Simulation summary

Rh(CH2CHCHCH2)Cp adsorbed on Rh(211) precovered with 7.9 NH per nm², 1.78 nm² cell / rev-vdW-DF2 / longest Rh-C bond length in the adsorbate: 2.28 Å / longest carbon-carbon bond length in the adsorbate: 1.44 Å